[r2SCAN+rVV10] interstitial O near the interface of amorphous HfO2 on monolayer MoS2, 0.1 Å into the monolayer MoS2 from interface 2, bonded to 3 Hf at charge +2, bonded to 3 Hf at charge -2, Fermi level at the VBM of monolayer MoS2, against O2 molecules (remark: one site in one model; includes a wider rearrangement of the stack; the defect moves or rebonds away from this site; not checked against measurements): formation energy (charge 0) = -0.84 eV
[HSE06] ceria (CeO2), K replacing Ce: highest stable charge = 1 e, lowest stable charge = -3 e
[vdW-DF2] acetic acid (HAc) on a bare (110)-oriented IrO2 substrate, coverage 0.83 per nm², intact (remark: the thin slab distorts; at best metastable, as a reacted form is lower in r2SCAN+rVV10): shortest bond from adsorbate O to surface Ir = 2.13 Å
[ωB97M-V/SMD//B3LYP-D4] the aqueous cleavage of the Si-N bond of SiF2-NH in the ring SiF2NH(SiH2NH)2 (a cluster model of silicon nitride) by water (helped by H3PO4), 3 further explicit waters, etchant at 1 mol/L, associative path (remark: this method missed its lab check): electronic energy of the fourth transition state relative to the separated reactants (2 H transfers) = -62.4 kJ/mol, electronic energy of the fourth intermediate relative to the separated reactants (adduct) = -126.1 kJ/mol, electronic energy of the fifth transition state relative to the separated reactants (Si-O breaks and 3 H transfers) = -51.6 kJ/mol, electronic energy of the fifth intermediate relative to the separated reactants (adduct) = -67.4 kJ/mol, electronic energy of the sixth transition state relative to the separated reactants (H transfer) = -50.2 kJ/mol, electronic energy of the sixth intermediate relative to the separated reactants (adduct) = -70.1 kJ/mol
[DD-PBE0] interstitial H in amorphous In2O3 (in cells of 150 atoms), mean over sites (remark: a learned potential made the glass; not checked against measurements; in r2SCAN it would probably ionise first at most sites; a larger cell would probably lower r2SCAN's barrier at most sites): lowest single-hop barrier (charge -1, H moves among the metals) = 0.83 eV
[r²SCAN] Si vacancy-3H complex in the near-interface region of SiO2 on Si(001) (model no. 2), 2.7 Å into the Si from interface 1 (remark: one site in one model; includes a wider rearrangement of the stack; the same calculation in HSE06 missed its lab check): transition level above valence band of Si (+1/0) = 0.05 eV
[r2SCAN ΔSCF on r2SCAN+rVV10 geometries] Si0.5Ge0.5(100) with Si–OH and Ge–H on every dimer, alternating sides along the dimer row, surface Si atom (bonded to O and 2 Ge, and to C of the adsorbate; 1.3 Å below the adsorbate-free surface's top heavy atom) beside reacted C2H4 (inserted into a surface Ge-Si bond), coverage 0.82 per nm² (remark: one random arrangement of the alloy; other products may be lower): core-level Si 2p3/2 binding energy (from the vacuum level of the adsorbate-free surface, calibrated to one measured line) = 104.60 eV, core-level Si 2p3/2 binding-energy shift (relative to the substrate's own line) = 0.97 eV, initial-state part of the Si 2p3/2 shift (relative to the substrate's own line) = 0.36 eV, final-state (screening) part of the Si 2p3/2 shift (relative to the substrate's own line) = 0.61 eV
[r²SCAN] Si, Na interstitial defect next to C on a lattice site, net spin 0 μB at charge +1 and 1 μB at charge 0 (remark: a lower electronic state was found; one charge is never the lowest (negative U); the pair isn't bound at some charges; from an extrapolated curve; such values missed their lab check): relaxation energy (charge 0, from the geometry of charge +1) = 0.35 eV
[r²SCAN] extra Rh atom in amorphous SiO2 with one OH group per six Si, charge 0, mean over cells' lowest sites (remark: not checked against measurements; the glass is a bond-switching model): solution energy (against bulk Rh) = 3.20 eV, solution energy (against a free Rh atom) = -2.20 eV
[PBEsol ΔSCF on r2SCAN+rVV10 geometries] (101)-oriented α-cristobalite SiO2 with surface concentrations of 2.4 × 10¹⁴ OSi(CH3)3/cm² and 2.4 × 10¹⁴ OH/cm², F atom (in a molecule with no bond to the surface; bonded to Cl) of intact adsorbed ClF3, coverage 0.61 per nm² (remark: its lab check passed, but had no case like this; one of several forms of this termination; at best metastable, as a reacted form is lower; less sure, as electrons probably drifted into a level that the hole pulls down; a charge-transfer final state, so the main line may lie higher): core-level F 1s binding energy (from the vacuum level of the adsorbate-free surface, calibrated to one measured line) = 692.02 eV
[RPBE-D3//r2SCAN+rVV10] EtOH adsorbed on AlN(10-10), with one NH2 on each top Al and one H on each top N, coverage 1.08 per nm², intact (remark: not checked against measurements): adsorption energy (negative if bound) = -0.59 eV
[HSE06 on r2SCAN geometries] amorphous oxide of Ga and Zn in the atomic ratio 2:1, O atom (bonded to 1 Ga and 2 Zn; 3.79 Å from the defect) at an O vacancy holding two H (charge 0; as two H on metals; the missing O was bonded to 3 Ga; nearest metals Ga at 1.8 Å, Ga at 2.1 Å, Ga at 2.2 Å, Zn at 3.4 Å and Ga at 3.5 Å) (remark: such values missed their lab check; a learned potential made the glass): quadrupole coupling C_Q of ¹⁷O = 5.89 MHz
[r2SCAN+rVV10] Re 2-mer on monolayer hexagonal BN, lowest heaped or upright form: shortest Re-Re distance within the cluster = 2.13 Å, shortest distance to a surface N atom = 2.28 Å, net Bader charge on the cluster = 0.25 e, net Hirshfeld spin moment on the cluster = 1.9 μB, adhesion energy against the free cluster frozen in this shape (positive if bound) = 1.06 eV
[r2SCAN on r2SCAN+rVV10 geometries] clean Pd(111), adsorbed product of the step NH3 → NH2* + H* (NH3 dissociates at a bond to H), coverage 0.95 per nm² (remark: the product may have lower forms): work function with the adsorbate = 4.84 eV
[r²SCAN] non-crystalline In–Ga–Zn oxide with [In]:[Ga]:[Zn] = 4:2:3, O atom (bonded to 4 Zn; 2.75 Å from the defect) at an O vacancy with one H 3.7 Å away (charge -1; as H on metal; the missing O was bonded to 1 In, 1 Ga and 2 Zn; the metals nearest to the vacant site are Zn at 1.6 Å, In at 2.0 Å, In at 2.2 Å, Zn at 2.3 Å and Ga at 3.0 Å) (remark: not checked against measurements; a learned potential made the glass; it may ionize in a larger cell; metals trap two of the electrons, and in HSE06 such forms are almost never as stable as charge +1; without the cell's charged background, about 0.2 eV higher per unit of positive charge; with the core hole its sign may differ): initial-state O 1s binding-energy shift (relative to its element's mean in the defect-free film) = -0.01 eV, initial-state O 1s binding-energy shift (relative to the same atom without the defect) = -0.16 eV
[HISS + one-dimensional multiphonon theory with HSE06 coupling] GaN, vacancy on the N sublattice next to As replacing N, net spin 1 μB at charge +2 and 0 μB at charge +1 (remark: one charge is never the lowest (negative U); from an extrapolated curve; such values missed their lab check badly, and real capture can be far faster): direct multiphonon capture cross-section at 300 K (hole capture at charge +1) = 1.1e-16 cm²
[r2SCAN+rVV10] t-KNbO3(001) (space group P4mm) between Ru-terminated RuAl(001) electrodes in short circuit, 16 cation planes thick, ending in NbO2 below and KO above, CsCl-type RuAl strained to fit the film, abrupt single-domain model, polarized toward the top interface (remark: not checked against measurements; the electrode is strained by up to 5.8%; sensitive to the k-mesh; carriers spilled into the film in r2SCAN+rVV10, so barriers and fields reflect a pinned band edge, not the interface): electric displacement field in the film's middle = 25.5 μC/cm²
[PBE0-D3(BJ)/SMD//B3LYP-D4] silicon nitride wet-etch step in which H2O cleaves the Si-N bond of the model cluster Si(OH)3-NHSiH3 in aqueous solution, 6 further explicit waters, in pure water, associative path (remark: this method missed its lab check; ωB97M-V's Si-N barriers are far below those from measured etch rates): Gibbs energy barrier at 25 °C (largest rise from the reactants or any minimum reached first) = 68.2 kJ/mol, log10 of the Eyring rate per bond in s⁻¹ (25 °C, in pure water) = 0.8
[binary-encounter-Bethe (BEB) theory on G0W0 levels//ωB97X-D3(BJ)] gaseous IrCl(CO)3, name: tricarbonylchloroiridium (remark: not checked against measurements): total electron-impact ionization cross section at 10 eV = 0.185 Å², total electron-impact ionization cross section at 12 eV = 1.14 Å², total electron-impact ionization cross section at 15 eV = 3.18 Å², total electron-impact ionization cross section at 20 eV = 6.62 Å², total electron-impact ionization cross section at 30 eV = 12.3 Å², total electron-impact ionization cross section at 50 eV = 17.2 Å²
[PBEsol on HSE06 geometries] monoclinic ZrO2 [P21/c], vacancy on the O sublattice next to Sc replacing Zr, charge 0, spin 1/2, on the O site with 3 Zr at a mean 2.09 Å, about C1 symmetry, nucleus: Zr with 6 O at 2.04 to 2.26 Å, with the most spin (remark: not checked against measurements): quadrupole coupling eQVzz/h of ⁹¹Zr = -51.3 MHz
[r2SCAN ΔSCF on r2SCAN+rVV10 geometries] (0001)-oriented α-Al2O3 with its surface hydroxylated to 15.3 bridging OH per nm², O atom (in C6H14O3V; bonded to C and V; accepting an H bond from O; one of 2 alike) of the adsorbed product of the step O-H* + VO(OiPr)3 → O-VO(OiPr)2* + iPrOH, coverage 0.73 per nm² (remark: its lab check passed, but had no case like this; the product may have lower forms): core-level O 1s binding energy (from the vacuum level of the adsorbate-free surface, calibrated to one measured line) = 536.00 eV, core-level O 1s binding-energy shift (relative to the substrate's own line) = 1.76 eV, initial-state part of the O 1s shift (relative to the substrate's own line) = 2.19 eV, final-state (screening) part of the O 1s shift (relative to the substrate's own line) = -0.43 eV
[PBE0-D3(BJ)//ωB97X-D3(BJ)] the gas-phase ligand exchange Sn(CH3)4 + Si2H6 → SnH(CH3)3 + CH3SiH2SiH3 (remark: not checked against measurements): activation enthalpy at 298 K (from separated reactants, singlet path) = 227.9 kJ/mol
[PBEsol + Landauer transport] θ-CuAl2 (211) twin boundary with Ag replacing Al, 2.71 solute atoms per nm² (remark: the same calculation in r2SCAN missed its lab check on pure metals' clean boundaries; may include another fault beside the boundary; may not be converged): specific resistance added to the clean boundary's = 0.283 fΩ m², specific resistance = 1.15 fΩ m², mean electron reflection probability = 53.2 %, Landauer conductance per area = 0.4625 ×10¹⁵ S/m²
[LAK on r2SCAN geometries] non-crystalline In–Ga–Zn oxide with [In]:[Ga]:[Zn] = 10:1:1, O atom (bonded to 2 In and 1 Ga at 1.92 to 2.13 Å), defect-free, quenched sample 6 (remark: such values missed their lab check; a learned potential made the glass; the sign means little, as η is near 1): quadrupole coupling C_Q of ¹⁷O = 3.97 MHz